Simulation summary

Within harmonic transition-state theory on RPBE//rev-vdW-DF2, the dissociation of Mo(acac)3* into Mo(acac)2* and acac* on Mo(110) with 9.1 preadsorbed O atoms per nm² (1.75 nm² cell, acac: acetylacetonate) (remark: a lower path may have been missed; may be too fast, as any rise to the separated fragments isn't counted) is found to have a log₁₀ of the reaction probability per gas-surface collision at 300 °C, without blocking by the layer of -16.8. the reaction Ru(PhEt)(chd)* → Ru(cyclo[C(CH2CH2)CHCHCHCHCH])(chd)* + H* on Ru(10-15) precovered with 5.9 NH per nm² (1.69 nm² cell, PhEt: ethylbenzene, chd: 1,3-cyclohexadiene) was studied in harmonic transition-state theory on r2SCAN+rVV10//rev-vdW-DF2 (remark: the same calculation in rev-vdW-DF2 missed its lab check on clean surfaces' barriers; the layer rearranges into a higher form than its reference, and a lower one may exist; the search may have missed a lower arrangement of the layer; may be too fast, as any rise to the separated fragments isn't counted), where its log₁₀ of the reaction probability per gas-surface collision at 300 °C, without blocking by the layer equals 0.0. Within harmonic transition-state theory on RPBE//rev-vdW-DF2, the reaction IrCp(CO)2* → IrCp(CO)* + CO* on Ir(111) precovered with 3.7 NH per nm² (simulation cell of 1.61 nm² in the surface plane) (remark: the layer has a lower arrangement that the search missed; the search may have missed a lower arrangement of the layer; may be too fast, as any rise to the separated fragments isn't counted) is found to have a log₁₀ of the reaction probability per gas-surface collision at 300 °C, without blocking by the layer of -5.1. Within harmonic transition-state theory on optB88-vdW//rev-vdW-DF2, the decomposition of *RhCl(PF3)2 to *RhCl(PF3) and *PF3 on CH3-modified Rh(111) (CH3 coverage 6.4 nm⁻²) (simulation cell of 1.57 nm² in the surface plane) (remark: the same calculation in rev-vdW-DF2 missed its lab check on clean surfaces' barriers; the barrier may be too high, as the path starts above the reactants' lowest state; any barrier to entering the layer is left out; may be too fast, as any rise to the separated fragments isn't counted) is found to have a log₁₀ of the reaction probability per gas-surface collision at 300 °C, without blocking by the layer of 0.0. Within harmonic transition-state theory on optB88-vdW//rev-vdW-DF2, the reaction MoOCl4* → MoOCl3* + Cl* on Si-terminated Mo3Si(110) precovered with 14.8 H per nm² (1.35 nm² cell) (remark: the same calculation in rev-vdW-DF2 missed its lab check on clean surfaces' barriers; the saddle has no imaginary mode on a rigid slab; the layer rearranges into a higher form than its reference, and a lower one may exist; any barrier to entering the layer is left out; may be too fast, as any rise to the separated fragments isn't counted) is found to have a log₁₀ of the reaction probability per gas-surface collision at 300 °C, without blocking by the layer of 0.0. Within harmonic transition-state theory on rev-vdW-DF2, the reaction SiI3OCH(CH2N(CH3)2)(CH3)* ⟶ dmap* + SiI3* on a NiSi(010) slab terminated by Ni and Si (cell axes ordered b < a < c) (dmap: 1-dimethylamino-2-propoxide) (remark: this method missed its lab check on barriers; the path may rise further; it probably has a faster way to split; only an estimate, as no saddle converged) is found to have a log10 of the reaction probability per gas-surface collision at 300 °C of 0.0.